First-principles data

With GGA-PBEsol, we obtain for monoclinic ordered Hg0.5Zn0.5S0.5Se0.5 in Pm a lowest optical phonon at the zone centre (negative if imaginary) of 18.35 cm⁻¹.